First-principles data

Pb₂STe (11-20) (R-3m, no. 166), slab thickness = 6.7 Å; r²SCAN; E_vac − E_CBM: 4.4 eV
Pt₂GeSi (P2₁/m, no. 11); rSCAN; density of electronic states g(E) within roughly 0.2 eV on either side of the Fermi level: 0.247 states/eV per atom
Au₂CuSn₃ (10-10) (P-3m1, no. 164), slab thickness = 11.1 Å; r²SCAN (remark: doubtful: it includes the strain energy of another functional's geometry); surface energy σ: 0.7 J/m²
Sc₂GaAlO₆ (Cm, no. 8); GGA-PBE (remark: doubtful: it includes the strain energy of another functional's geometry); E_f: -2.9 eV atom⁻¹
ZnSnTe₃ (11-20) (R3m, no. 160), slab thickness = 4.2 Å; GGA-PBEsol; E_vac − E_CBM: 4.1 eV
Ga₂TeSe, two-dimensional structure; HSE06@PBE; E_vac − E_CBM: 3.5 eV
SnHgSe₂ (Cm, no. 8); PBE+D3(BJ); mean interlayer distance: 4.352 Å
β-Si₃N₄ (0001) (P6₃/m, no. 176), slab thickness = 7.3 Å; LDA; E_vac − E_VBM: 6.1 eV
CoFe (P-6m2), (11-20) surface, 8.6 Å film; GGA-PBE (remark: doubtful); electron work function: 4.5 eV
Mg2CdZnO4 (P4mm); GGA-PBEsol; mean atomic volume: 11 A^3/atom
AgCu (C2/m); r²SCAN; E_f: 0.1 eV atom⁻¹
Li₂CN₂ (100) (I4/mmm, no. 139), slab thickness = 5.6 Å; GGA-PBE; surface energy σ: 0.4 J/m²
Ca3AgAu2PSb2 (Pm); PET-OMat-S (machine-learned potential); mean atomic volume: 23 A^3/atom
WPdSi (010) (Pnma, no. 62), slab thickness = 3.6 Å; GGA-PBE; electron work function: 4.6 eV
alpha-Ta₂C; GGA-PBE; density of electronic states g(E) within roughly 0.2 eV on either side of the Fermi level: 0.230 states/eV per atom; average Fermi velocity: 4.624 10⁵ m/s
TiTaGe₂Si₂ (F222, no. 22); GGA-PBEsol; E_f: -0.5 eV atom⁻¹